Calculated properties

[optB88-vdW//rev-vdW-DF2] reaction Rh(acac)(cod)* → Rh(cyclo[CCH2CH2CHCHCH2CH2CH])(acac)* + H* on Rh(211), acac: acetylacetonate, cod: 1,5-cyclooctadiene (remark: this method puts whole depositions too far uphill; an adsorbate's ring lies on the surface, and has nearly left its metal): reaction energy for separately adsorbed reactants and products = -0.32 eV